monoclinic SnIr2O6 (C2/m), (101)-oriented surface by r2SCAN+rVV10 → surface energy 1.92 J/m2
tetragonal CuZnGaS3 (I-42d), (105)-oriented surface by r2SCAN meta-GGA → surface energy 0.60 J/m2
rhombohedral Ti2Ta2C3 (R-3m), (10-17)-oriented surface by r2SCAN meta-GGA → surface energy 2.19 J/m2
monoclinic Fe13Ge2 (C2/m), (112)-oriented surface by r2SCAN meta-GGA → surface energy 2.20 J/m2
hexagonal Y5Ge3N (P63/mcm), (10-12)-oriented surface by r2SCAN+rVV10 → surface energy 1.46 J/m2
orthorhombic CdIn2GeN4 (Pmn21), (120)-oriented surface by r2SCAN+rVV10 → surface energy 1.69 J/m2
Co3PdN (Pm-3m), (211) surface by r2SCAN meta-GGA → surface energy 2.05 J/m2
cubic SrIr4Bi12 (Im-3), (110)-oriented surface by r2SCAN+rVV10 → surface energy 0.86 J/m2
monoclinic K2Ti8O17 (C2/m), (010)-oriented surface by r2SCAN+U → surface energy 0.81 J/m2
quadruple perovskite SrCu3Fe4O12 (Im-3), (310) surface by r2SCAN meta-GGA → surface energy 1.19 J/m2
monoclinic AuSi15C16 (Cm), (20-1)-oriented surface by r2SCAN meta-GGA (remark: may be polar) → surface energy 2.70 J/m2
orthorhombic Nd3SbO7 (Cmcm), (001)-oriented surface by r2SCAN meta-GGA → surface energy 1.28 J/m2
cubic Nb11W5 (Pm-3m), (221)-oriented surface by r2SCAN meta-GGA → surface energy 2.83 J/m2
TcFe4 (Fmmm), (101) surface by r2SCAN meta-GGA → surface energy 2.64 J/m2
orthorhombic ScNiP (Pnma), (101)-oriented surface, spin-unpolarized by r2SCAN meta-GGA → surface energy 1.67 J/m2
cubic HfRh3C (Pm-3m), (211)-oriented surface by r2SCAN+rVV10 → surface energy 1.53 J/m2
triclinic Gd8Al7SbO24 (P-1), (02-3)-oriented surface by r2SCAN meta-GGA → surface energy 1.07 J/m2
orthorhombic Hg3InI4 (Cmcm), (001)-oriented surface by r2SCAN+rVV10 (remark: perhaps lowered by a distortion) → surface energy 0.18 J/m2
monoclinic Sc4CN (C2/m), (101)-oriented surface by r2SCAN meta-GGA → surface energy 1.28 J/m2
TiO2(H), (120)-oriented surface by r2SCAN meta-GGA → surface energy 0.53 J/m2; vs observed: TiO2 (rutile, P42/mnm): mean surface energy 2.2 J/m² (calorimetry)
orthorhombic YIrGe (Pnma), (101)-oriented surface by r2SCAN meta-GGA → surface energy 1.26 J/m2
cubic ZrPtCu4 (F-43m), (111)-oriented surface by r2SCAN+rVV10 → surface energy 2.23 J/m2
Ni5Ge3 (C2/c), (001) surface, no spin by r2SCAN meta-GGA → surface energy 1.53 J/m2
orthorhombic Ca2Rh4PtB4 (Fmmm), (021)-oriented surface by r2SCAN meta-GGA → surface energy 1.85 J/m2
MnSn15Te16 (Im-3m), (411) surface by r2SCAN+rVV10 → surface energy 0.39 J/m2
Sc3MgAg4 (R-3m), (01-18) surface by r2SCAN meta-GGA → surface energy 1.17 J/m2
hexagonal Er3CuAu2Al3 (P-62m), (10-10)-oriented surface by r2SCAN meta-GGA → surface energy 1.49 J/m2
orthorhombic CsBS2 (Immm), (112)-oriented surface by r2SCAN meta-GGA → surface energy 0.07 J/m2
orthorhombic Cs2Cd3Te4 (Ibam), (123)-oriented surface by r2SCAN+rVV10 → surface energy 0.31 J/m2
monoclinic AgAlTeS (Cc), (110)-oriented surface by r2SCAN+rVV10 → surface energy 0.48 J/m2
half-Heusler CePdBi, (210)-oriented surface by r2SCAN+rVV10 → surface energy 1.20 J/m2
tetragonal Mo5Si3 (I4/mcm), (301)-oriented surface by r2SCAN meta-GGA → surface energy 2.64 J/m2